Formula; Space group; Case; Method; Remark; Surface energy per unit area [J/m^2]
reidite (ZrSiO4); -; (001) facet, film thickness 13.1 Å; r2SCAN; -; 1.1
MoMn; Cmmm; (010) facet, film thickness 8.5 Å; PBE; doubtful: it includes the strain energy of another functional's geometry; 2.7